Relaxed structures from a DFT study of SiMe4 adsorbed on aminated monoclinic HfO2(001), with 3.8 bridging NH2 and 3.8 bridging OH per nm²

They can include metastable forms and reference structures, such as a clean host or a free molecule. Learned potentials proposed many of the starting structures, and made any amorphous part.

A slab (C4H36Hf32N8O64Si), relaxed in r2SCAN+rVV10 with the first 40 atoms held:
145
Lattice="10.179 0 0 0 10.3684 0 0 0 33" pbc="T T F"
H 4.284 1.05 5.001
H 9.373 1.047 5
H 4.287 6.232 5
H 9.374 6.232 5.001
H 3.098 2.048 5.49
H 8.188 2.046 5.488
H 3.101 7.231 5.486
H 8.187 7.23 5.488
N 3.767 1.36 5.815
N 8.857 1.359 5.814
N 3.769 6.543 5.813
N 8.856 6.543 5.814
O 4.429 3.962 6.258
O 9.518 3.962 6.258
O 4.428 9.146 6.258
O 9.518 9.146 6.258
H 0.518 0.019 6.366
H 5.608 0.019 6.365
H 0.519 5.203 6.365
H 5.607 5.203 6.369
O 1.145 0.739 6.639
O 6.234 0.739 6.64
O 1.146 5.925 6.638
O 6.234 5.923 6.642
Hf 2.993 4.974 7.156
Hf 8.082 4.974 7.157
Hf 2.992 10.159 7.157
Hf 8.082 10.158 7.157
Hf 5.071 2.413 7.383
Hf 10.161 2.412 7.382
Hf 5.071 7.597 7.383
Hf 10.16 7.596 7.383
O 1.775 3.385 7.637
O 6.864 3.384 7.637
O 1.775 8.568 7.637
O 6.864 8.569 7.637
O 3.574 1.24 8.471
O 8.664 1.239 8.471
O 3.574 6.424 8.47
O 8.663 6.423 8.471
O 4.038 3.897 8.774
O 9.128 3.897 8.774
O 4.038 9.082 8.775
O 9.128 9.081 8.774
O 0.783 1.689 9.327
O 5.871 1.69 9.328
O 0.782 6.874 9.327
O 5.871 6.875 9.328
Hf 2.464 2.776 9.657
Hf 7.554 2.775 9.656
Hf 2.463 7.96 9.657
Hf 7.553 7.96 9.657
Hf 4.697 0.223 10.111
Hf 9.789 0.222 10.111
Hf 4.697 5.407 10.11
Hf 9.787 5.406 10.11
O 1.32 4.299 10.369
O 6.409 4.299 10.368
O 1.321 9.483 10.371
O 6.41 9.485 10.367
O 3.127 1.333 11.048
O 8.218 1.332 11.046
O 3.127 6.518 11.047
O 8.217 6.517 11.046
O 3.624 3.838 11.331
O 8.713 3.839 11.329
O 3.625 9.024 11.335
O 8.715 9.023 11.331
O 0.341 0.869 12.016
O 5.429 0.869 12.015
O 0.34 6.053 12.014
O 5.428 6.052 12.014
Hf 2.057 4.949 12.268
Hf 7.145 4.949 12.267
Hf 2.06 10.134 12.274
Hf 7.145 10.131 12.268
Hf 4.286 2.401 12.723
Hf 9.375 2.401 12.719
Hf 4.287 7.587 12.723
Hf 9.379 7.587 12.72
O 0.89 3.467 13.032
O 5.98 3.468 13.035
O 0.897 8.65 13.034
O 5.986 8.643 13.027
O 2.712 1.279 13.616
O 7.795 1.276 13.609
O 2.709 6.462 13.612
O 7.801 6.461 13.609
O 3.186 3.94 13.899
O 8.276 3.94 13.898
O 3.192 9.129 13.912
O 8.278 9.122 13.9
O 4.96 1.82 14.759
O 10.041 1.821 14.751
O 4.965 6.994 14.751
O 10.053 7.002 14.753
Hf 1.672 2.758 14.983
Hf 6.77 2.758 14.982
Hf 1.68 7.942 14.988
Hf 6.77 7.936 14.982
Hf 3.745 0.22 15.248
Hf 8.839 0.21 15.224
Hf 3.751 5.394 15.226
Hf 8.843 5.398 15.222
O 5.617 4.449 15.697
O 0.525 4.454 15.692
O 0.518 9.633 15.687
O 5.613 9.623 15.67
H 1.148 5.172 15.984
H 6.24 5.169 15.986
H 6.231 10.336 15.977
H 1.14 10.358 15.975
O 2.276 1.216 16.131
O 7.401 1.222 16.135
O 2.317 6.405 16.139
O 7.407 6.404 16.138
N 2.98 3.814 16.552
N 8.083 3.816 16.551
N 2.972 9.002 16.563
N 8.066 9.007 16.56
H 3.649 3.125 16.877
H 8.766 3.132 16.855
H 3.639 8.31 16.886
H 8.729 8.315 16.889
H 2.465 4.123 17.369
H 7.587 4.119 17.381
H 2.453 9.308 17.378
H 7.543 9.317 17.371
H 5.141 1.373 17.46
H 5.554 4.179 18.294
C 4.73 1.112 18.443
H 3.655 1.301 18.435
H 4.887 0.04 18.586
H 7.796 1.735 18.564
C 5.375 3.949 19.348
C 7.469 1.7 19.606
H 4.343 4.237 19.565
Si 5.652 2.132 19.72
H 7.649 0.686 19.973
H 6.026 4.588 19.951
H 8.093 2.378 20.194
C 5.006 1.75 21.435
H 3.941 1.979 21.52
H 5.139 0.694 21.683
H 5.531 2.334 22.194

A slab (C4H36Hf32N8O64Si), relaxed in r2SCAN+rVV10 with the first 40 atoms held:
145
Lattice="10.179 0 0 0 10.3684 0 0 0 33" pbc="T T F"
H 4.284 1.05 5.001
H 9.373 1.047 5
H 4.287 6.232 5
H 9.374 6.232 5.001
H 3.098 2.048 5.49
H 8.188 2.046 5.488
H 3.101 7.231 5.486
H 8.187 7.23 5.488
N 3.767 1.36 5.815
N 8.857 1.359 5.814
N 3.769 6.543 5.813
N 8.856 6.543 5.814
O 4.429 3.962 6.258
O 9.518 3.962 6.258
O 4.428 9.146 6.258
O 9.518 9.146 6.258
H 0.518 0.019 6.366
H 5.608 0.019 6.365
H 0.519 5.203 6.365
H 5.607 5.203 6.369
O 1.145 0.739 6.639
O 6.234 0.739 6.64
O 1.146 5.925 6.638
O 6.234 5.923 6.642
Hf 2.993 4.974 7.156
Hf 8.082 4.974 7.157
Hf 2.992 10.159 7.157
Hf 8.082 10.158 7.157
Hf 5.071 2.413 7.383
Hf 10.161 2.412 7.382
Hf 5.071 7.597 7.383
Hf 10.16 7.596 7.383
O 1.775 3.385 7.637
O 6.864 3.384 7.637
O 1.775 8.568 7.637
O 6.864 8.569 7.637
O 3.574 1.24 8.471
O 8.664 1.239 8.471
O 3.574 6.424 8.47
O 8.663 6.423 8.471
O 4.038 3.897 8.774
O 9.128 3.897 8.774
O 4.038 9.082 8.775
O 9.127 9.081 8.776
O 0.782 1.689 9.327
O 5.872 1.69 9.328
O 0.782 6.873 9.327
O 5.871 6.875 9.328
Hf 2.464 2.776 9.656
Hf 7.554 2.776 9.657
Hf 2.464 7.96 9.656
Hf 7.553 7.961 9.658
Hf 4.699 0.222 10.111
Hf 9.787 0.223 10.111
Hf 4.698 5.407 10.109
Hf 9.786 5.407 10.11
O 1.318 4.298 10.369
O 6.409 4.299 10.369
O 1.32 9.484 10.368
O 6.41 9.484 10.372
O 3.129 1.333 11.046
O 8.217 1.333 11.048
O 3.128 6.517 11.046
O 8.216 6.518 11.047
O 3.623 3.84 11.329
O 8.714 3.839 11.331
O 3.625 9.024 11.331
O 8.714 9.025 11.335
O 0.34 0.87 12.014
O 5.43 0.869 12.017
O 0.338 6.054 12.014
O 5.429 6.054 12.014
Hf 2.055 4.95 12.267
Hf 7.146 4.95 12.268
Hf 2.055 10.132 12.268
Hf 7.149 10.135 12.274
Hf 4.285 2.401 12.719
Hf 9.376 2.401 12.723
Hf 4.29 7.587 12.72
Hf 9.377 7.587 12.723
O 0.89 3.469 13.036
O 5.979 3.468 13.033
O 0.896 8.645 13.029
O 5.986 8.65 13.034
O 2.705 1.277 13.609
O 7.801 1.279 13.616
O 2.711 6.462 13.609
O 7.798 6.463 13.613
O 3.186 3.94 13.898
O 8.275 3.941 13.899
O 3.188 9.122 13.901
O 8.281 9.13 13.912
O 4.951 1.822 14.751
O 10.049 1.82 14.758
O 4.963 7.002 14.753
O 10.055 6.995 14.751
Hf 1.681 2.759 14.982
Hf 6.761 2.759 14.983
Hf 1.68 7.937 14.983
Hf 6.769 7.943 14.988
Hf 3.75 0.21 15.225
Hf 8.835 0.22 15.248
Hf 3.753 5.398 15.223
Hf 8.84 5.395 15.226
O 0.527 4.45 15.698
O 5.614 4.455 15.693
O 0.523 9.623 15.672
O 5.607 9.634 15.687
H 1.15 5.17 15.986
H 6.238 5.172 15.986
H 1.141 10.337 15.978
H 6.229 10.358 15.976
O 2.311 1.223 16.135
O 7.364 1.216 16.131
O 2.317 6.405 16.139
O 7.406 6.406 16.139
N 2.992 3.818 16.552
N 8.07 3.815 16.552
N 2.976 9.008 16.561
N 8.061 9.003 16.564
H 3.675 3.134 16.858
H 8.74 3.127 16.875
H 3.639 8.316 16.891
H 8.727 8.312 16.888
H 2.496 4.122 17.382
H 7.556 4.122 17.37
H 2.453 9.32 17.371
H 7.542 9.31 17.378
H 0.052 1.38 17.456
H 0.47 4.191 18.3
C 9.817 1.119 18.438
H 8.741 1.306 18.426
H 9.975 0.047 18.581
H 2.705 1.749 18.574
C 0.278 3.956 19.351
C 2.371 1.708 19.614
H 9.422 4.242 19.556
Si 0.553 2.138 19.72
H 2.551 0.692 19.977
H 0.921 4.593 19.964
H 2.99 2.385 20.209
C 10.077 1.75 21.43
H 9.011 1.976 21.509
H 0.032 0.693 21.676
H 0.417 2.334 22.195

A slab (C4H36Hf32N8O64Si), relaxed in r2SCAN+rVV10 with the first 40 atoms held:
145
Lattice="10.179 0 0 0 10.3684 0 0 0 33" pbc="T T F"
H 4.284 1.05 5.001
H 9.373 1.047 5
H 4.287 6.232 5
H 9.374 6.232 5.001
H 3.098 2.048 5.49
H 8.188 2.046 5.488
H 3.101 7.231 5.486
H 8.187 7.23 5.488
N 3.767 1.36 5.815
N 8.857 1.359 5.814
N 3.769 6.543 5.813
N 8.856 6.543 5.814
O 4.429 3.962 6.258
O 9.518 3.962 6.258
O 4.428 9.146 6.258
O 9.518 9.146 6.258
H 0.518 0.019 6.366
H 5.608 0.019 6.365
H 0.519 5.203 6.365
H 5.607 5.203 6.369
O 1.145 0.739 6.639
O 6.234 0.739 6.64
O 1.146 5.925 6.638
O 6.234 5.923 6.642
Hf 2.993 4.974 7.156
Hf 8.082 4.974 7.157
Hf 2.992 10.159 7.157
Hf 8.082 10.158 7.157
Hf 5.071 2.413 7.383
Hf 10.161 2.412 7.382
Hf 5.071 7.597 7.383
Hf 10.16 7.596 7.383
O 1.775 3.385 7.637
O 6.864 3.384 7.637
O 1.775 8.568 7.637
O 6.864 8.569 7.637
O 3.574 1.24 8.471
O 8.664 1.239 8.471
O 3.574 6.424 8.47
O 8.663 6.423 8.471
O 4.039 3.898 8.774
O 9.127 3.897 8.775
O 4.038 9.082 8.775
O 9.128 9.081 8.775
O 0.783 1.689 9.327
O 5.872 1.69 9.328
O 0.782 6.873 9.327
O 5.872 6.874 9.328
Hf 2.464 2.776 9.657
Hf 7.553 2.776 9.658
Hf 2.463 7.96 9.656
Hf 7.553 7.96 9.657
Hf 4.697 0.223 10.11
Hf 9.787 0.223 10.11
Hf 4.698 5.407 10.11
Hf 9.786 5.407 10.11
O 1.319 4.298 10.369
O 6.41 4.3 10.371
O 1.318 9.482 10.371
O 6.409 9.483 10.37
O 3.127 1.333 11.047
O 8.217 1.334 11.047
O 3.128 6.517 11.045
O 8.216 6.518 11.047
O 3.625 3.839 11.33
O 8.714 3.84 11.334
O 3.623 9.024 11.332
O 8.714 9.024 11.331
O 0.34 0.871 12.014
O 5.43 0.87 12.014
O 0.341 6.056 12.013
O 5.43 6.054 12.016
Hf 2.056 4.949 12.267
Hf 7.147 4.95 12.272
Hf 2.055 10.134 12.269
Hf 7.147 10.134 12.269
Hf 4.288 2.402 12.721
Hf 9.377 2.403 12.724
Hf 4.287 7.587 12.72
Hf 9.376 7.586 12.722
O 0.893 3.467 13.034
O 5.984 3.467 13.035
O 0.891 8.653 13.037
O 5.98 8.655 13.036
O 2.71 1.278 13.612
O 7.798 1.279 13.613
O 2.707 6.462 13.608
O 7.8 6.464 13.614
O 3.188 3.939 13.897
O 8.279 3.944 13.909
O 3.186 9.124 13.903
O 8.277 9.125 13.901
O 4.961 1.817 14.755
O 10.053 1.816 14.755
O 4.957 7.005 14.752
O 10.052 6.999 14.753
Hf 1.68 2.754 14.984
Hf 6.769 2.759 14.989
Hf 1.678 7.942 14.985
Hf 6.765 7.945 14.986
Hf 3.749 0.212 15.229
Hf 8.839 0.212 15.229
Hf 3.755 5.395 15.22
Hf 8.838 5.402 15.239
O 0.525 4.447 15.69
O 5.614 4.454 15.686
O 0.523 9.634 15.694
O 5.61 9.638 15.696
H 1.152 5.163 15.977
H 6.236 5.177 15.976
H 1.143 10.352 15.99
H 6.233 10.355 15.989
O 2.313 1.222 16.14
O 7.404 1.227 16.141
O 2.315 6.402 16.134
O 7.382 6.404 16.134
N 2.995 3.817 16.551
N 8.067 3.825 16.566
N 2.978 9.002 16.561
N 8.066 9.005 16.554
H 3.667 3.123 16.857
H 8.727 3.132 16.896
H 3.645 8.311 16.886
H 8.733 8.315 16.881
H 2.486 4.105 17.379
H 7.54 4.13 17.376
H 2.455 9.305 17.374
H 7.545 9.309 17.369
H 0.196 6.681 17.58
H 0.529 3.676 18.215
H 8.842 6.485 18.464
H 2.798 6.069 18.613
C 9.897 6.75 18.565
H 9.954 7.798 18.873
C 0.356 3.846 19.281
H 9.501 3.558 19.488
C 2.465 6.066 19.654
H 1.005 3.169 19.842
Si 0.645 5.637 19.756
H 2.646 7.067 20.055
H 3.086 5.367 20.219
C 0.023 5.911 21.501
H 9.134 5.694 21.581
H 0.176 6.945 21.819
H 0.544 5.267 22.213

A slab (C4H36Hf32N8O64Si), relaxed in r2SCAN+rVV10 with the first 40 atoms held:
145
Lattice="10.179 0 0 0 10.3684 0 0 0 33" pbc="T T F"
H 4.284 1.05 5.001
H 9.373 1.047 5
H 4.287 6.232 5
H 9.374 6.232 5.001
H 3.098 2.048 5.49
H 8.188 2.046 5.488
H 3.101 7.231 5.486
H 8.187 7.23 5.488
N 3.767 1.36 5.815
N 8.857 1.359 5.814
N 3.769 6.543 5.813
N 8.856 6.543 5.814
O 4.429 3.962 6.258
O 9.518 3.962 6.258
O 4.428 9.146 6.258
O 9.518 9.146 6.258
H 0.518 0.019 6.366
H 5.608 0.019 6.365
H 0.519 5.203 6.365
H 5.607 5.203 6.369
O 1.145 0.739 6.639
O 6.234 0.739 6.64
O 1.146 5.925 6.638
O 6.234 5.923 6.642
Hf 2.993 4.974 7.156
Hf 8.082 4.974 7.157
Hf 2.992 10.159 7.157
Hf 8.082 10.158 7.157
Hf 5.071 2.413 7.383
Hf 10.161 2.412 7.382
Hf 5.071 7.597 7.383
Hf 10.16 7.596 7.383
O 1.775 3.385 7.637
O 6.864 3.384 7.637
O 1.775 8.568 7.637
O 6.864 8.569 7.637
O 3.574 1.24 8.471
O 8.664 1.239 8.471
O 3.574 6.424 8.47
O 8.663 6.423 8.471
O 4.039 3.898 8.774
O 9.128 3.897 8.774
O 4.039 9.082 8.775
O 9.127 9.081 8.776
O 0.783 1.689 9.327
O 5.872 1.69 9.328
O 0.782 6.873 9.327
O 5.871 6.875 9.328
Hf 2.464 2.776 9.656
Hf 7.554 2.776 9.657
Hf 2.464 7.96 9.656
Hf 7.553 7.961 9.658
Hf 4.699 0.223 10.111
Hf 9.787 0.224 10.111
Hf 4.698 5.407 10.109
Hf 9.786 5.407 10.11
O 1.319 4.298 10.369
O 6.41 4.3 10.369
O 1.32 9.484 10.368
O 6.411 9.484 10.372
O 3.129 1.333 11.046
O 8.217 1.333 11.048
O 3.128 6.518 11.046
O 8.217 6.518 11.047
O 3.623 3.84 11.329
O 8.714 3.839 11.331
O 3.625 9.024 11.331
O 8.714 9.025 11.335
O 0.341 0.87 12.014
O 5.431 0.869 12.017
O 0.339 6.054 12.014
O 5.43 6.054 12.014
Hf 2.056 4.95 12.267
Hf 7.147 4.95 12.269
Hf 2.055 10.132 12.268
Hf 7.149 10.135 12.274
Hf 4.285 2.401 12.719
Hf 9.376 2.402 12.723
Hf 4.29 7.588 12.72
Hf 9.377 7.587 12.723
O 0.891 3.469 13.036
O 5.979 3.469 13.033
O 0.896 8.646 13.029
O 5.986 8.651 13.035
O 2.706 1.277 13.609
O 7.801 1.28 13.616
O 2.712 6.462 13.609
O 7.798 6.463 13.613
O 3.187 3.941 13.898
O 8.276 3.941 13.899
O 3.189 9.123 13.901
O 8.282 9.13 13.912
O 4.952 1.822 14.751
O 10.05 1.821 14.759
O 4.964 7.003 14.753
O 10.055 6.996 14.752
Hf 1.681 2.759 14.982
Hf 6.762 2.759 14.983
Hf 1.681 7.938 14.983
Hf 6.77 7.943 14.989
Hf 3.75 0.211 15.225
Hf 8.836 0.221 15.248
Hf 3.754 5.399 15.222
Hf 8.841 5.396 15.226
O 0.528 4.451 15.696
O 5.614 4.455 15.692
O 0.524 9.624 15.673
O 5.608 9.634 15.687
H 1.151 5.171 15.985
H 6.238 5.173 15.986
H 1.142 10.338 15.979
H 6.229 10.359 15.976
O 2.312 1.224 16.135
O 7.366 1.217 16.131
O 2.318 6.405 16.139
O 7.407 6.407 16.14
N 2.993 3.819 16.552
N 8.071 3.815 16.552
N 2.977 9.009 16.561
N 8.062 9.004 16.564
H 3.676 3.135 16.858
H 8.741 3.127 16.875
H 3.639 8.317 16.891
H 8.728 8.313 16.889
H 2.497 4.123 17.381
H 7.556 4.123 17.37
H 2.453 9.32 17.372
H 7.543 9.312 17.379
H 0.053 1.382 17.465
H 0.471 4.202 18.282
H 8.744 1.32 18.439
C 9.82 1.131 18.45
H 9.976 0.06 18.604
H 2.706 1.751 18.567
C 0.289 3.977 19.336
H 9.435 4.267 19.549
C 2.379 1.728 19.61
Si 0.562 2.162 19.72
H 0.939 4.617 19.937
H 2.559 0.717 19.988
H 3.003 2.413 20.19
C 10.094 1.792 21.438
H 9.029 2.023 21.519
H 0.047 0.738 21.694
H 0.44 2.383 22.192
